* YCoAl [P-62m, #189]: r2SCAN ⟨q_Bader⟩(Y) 1.51 e, ⟨q_Bader⟩(Co) -2.07 e, ⟨q_Bader⟩(Al) 0.56 e
* Sc3Zr3PdTe2 [P-62m, #189]: r2SCAN ⟨q_Bader⟩(Sc) 1.29 e, ⟨q_Bader⟩(Zr) 0.76 e, ⟨q_Bader⟩(Pd) -2.59 e, ⟨q_Bader⟩(Te) -1.78 e
* FeNiGe4 [I4/mcm, #140]: r2SCAN ⟨q_Bader⟩(Fe) 0.10 e, ⟨q_Bader⟩(Ni) -0.15 e, ⟨q_Bader⟩(Ge) 0.01 e
* RbK2NpBr6 [P21/c, #14]: r²SCAN+U ⟨q_Bader⟩(Rb) 0.85 e, ⟨q_Bader⟩(K) 0.87 e, ⟨q_Bader⟩(Np) 2.00 e, ⟨q_Bader⟩(Br) -0.77 e
* BaMnBr5 [C2/c, #15]: r²SCAN+U+rVV10 ⟨q_Bader⟩(Ba) 1.62 e, ⟨q_Bader⟩(Mn) 1.41 e, ⟨q_Bader⟩(Br) -0.60 e
* Sc2PdGe [Fm-3m, #225]: r2SCAN ⟨q_Bader⟩(Sc) 1.54 e, ⟨q_Bader⟩(Pd) -1.52 e, ⟨q_Bader⟩(Ge) -1.56 e
* Rb2CeNp2S6 [C2/m, #12]: r²SCAN+rVV10 ⟨q_Bader⟩(Rb) 0.82 e, ⟨q_Bader⟩(Ce) 1.93 e, ⟨q_Bader⟩(Np) 1.94 e, ⟨q_Bader⟩(S) -1.24 e
* antiperovskite Fe3RhN: r2SCAN ⟨q_Bader⟩(Fe) 0.78 e, ⟨q_Bader⟩(Rh) -0.78 e, ⟨q_Bader⟩(N) -1.54 e